| Compound | Space group | Functional | Nearest-neighbour O–H distance [Å] | Nearest-neighbour Pu–O distance [Å] |
|---|---|---|---|---|
| PuO4H2 | C2/m | r2SCAN+rVV10 | 0.97 | 1.76 |